Calculated properties

We ran DFT-r2SCAN on CoMg$_4$O$_5$ (I4/m, tetragonal) and found that its V/N is 9.3 Å3/atom.